NiPZr4 (101) surface (P4/mcc, #124), 4.1 Å film by r²SCAN → average DOS within approximately ±0.2 eV of the Fermi level 0.965 states/eV per atom
zinc blende InSb (F-43m, #216), Gd_In defect, 25% Gd by BEEF-vdW → net spin magnetic moment per cell 7 Bohr magnetons, highest spin magnetic moment among all atomic sites 6.786 Bohr magnetons
Co2ErGe2 (I4/mmm, #139) by GGA-PBEsol → E_f -0.6 eV/atom
Au3Bi2KRb2 (R-3m, #166), neutral Va_Au defect, 32-atom cell by HSE (remark: doubtful: the cell, or its vacuum, may be too small for this result) → computed widest gap in the density of states around E_F 0.624 eV
La5SiTe4 (I4/m), (001) surface, 12.7 Å film by r²SCAN → average DOS within approximately ±0.2 eV of the Fermi level 0.518 states/eV per atom
NOTi10 (P-1, #2) by MACE-MPA-0 (machine-learned potential) → E_f -0.8 eV/atom
Ag2BaTe2 (010) surface (Pnma, #62), 4.6 Å film by r²SCAN (remark: doubtful: it includes the strain energy of another functional's geometry) → surface energy σ 0.4 J/m2
AsYZr (100) surface (P4/nmm, #129), 10.2 Å film by vdW-DF-cx (remark: doubtful: it includes the strain energy of another functional's geometry) → surface energy σ 1.7 J/m2
Nb8Ni (I4/mmm), (100) surface, 9.6 Å film by PET-OMat-S (machine-learned potential) → surface energy σ 2.5 J/m2
ordered Sn0.5Si0.5C3 (I-4, #82) by GFN1-xTB (tight binding) → hole effective mass (harmonic mean over directions) 0.593 m0, Hill-averaged shear modulus G_H 170.1 GPa, Young's modulus E in the Hill approximation 426.6 GPa, C11 545.5 GPa, C12 178.2 GPa, C13 225.9 GPa
AlAuHf (F-43m, #216), neutral Hf_i defect, 48-atom cell by MS1 (remark: doubtful: the moment doesn't fit the electron count, so bands are partly filled on this k-mesh) → net spin magnetic moment per cell 2.753 Bohr magnetons, highest spin magnetic moment among all atomic sites 0.996 Bohr magnetons
BiS4Sb3Sc8 (Fmm2, #42) by HSE → E_f -1.5 eV/atom
Ba5Ca (P-62m, #189) by DFT-LDA → computed energy gap 0.0 eV
Hf2AgCu (P4mm), (110) surface, 9.4 Å film by HSE → average DOS within approximately ±0.2 eV of the Fermi level 0.505 states/eV per atom
Al2IrMg4Pt (P-6m2, #187) by HISS → average DOS within approximately ±0.4 eV of the Fermi level 0.387 states/eV per atom
Hg2LiS4Tl (I-42m, #121), Au_Hg defect, 1 in 8 by r²SCAN → a-axis lattice constant 5.787 angstrom, unit-cell parameter c 11.77 angstrom, mean distance between the dopant and its 4 nearest neighbours 2.466 angstrom, volume change per atom -1.042 %
BaIn3Mn (Pm-3m, #221) by HSE (remark: doubtful) → mean atomic volume 29 Å³ per atom
Sr2IrGa2 (C2/m), neutral Ga interstitial, 30-atom cell, from the pure elements by r2SCAN+SOC (remark: doubtful: it includes the strain energy of another functional's geometry) → formation energy E_f 0.7 eV
In2Lu6O5S7 (P1, #1) by r²SCAN → E_f -2.4 eV/atom
Cl2IK (001) surface (C2/c, #15), 13.0 Å film by sX-LDA (remark: doubtful: it includes the strain energy of another functional's geometry) → surface energy σ 0.1 J/m2
melilite-type O7Si2Sr2Zn, In_Zn defect, 1 in 4 by HSE03 → computed widest gap in the density of states around E_F 3.880 eV, computed HOMO-LUMO gap 0.709 eV, net spin magnetic moment per cell 1 Bohr magnetons, highest spin magnetic moment among all atomic sites 0.180 Bohr magnetons
La3NiPt2Zn3 (P-62m, #189), neutral Pt_Zn defect, 27-atom cell by GGA-PBEsol → average DOS within approximately ±0.4 eV of the Fermi level 0.635 states/eV per atom
MoNbSe6W (Cm, #8), atomically thin sheet, 1 layer by rVV10 → E_f -0.5 eV/atom
Ge7S2Te5 (Cm), neutral Ge vacancy (site 1 of 7), 56-atom cell, from the pure elements by PET-OMAD-S (machine-learned potential) → formation energy E_f 0.1 eV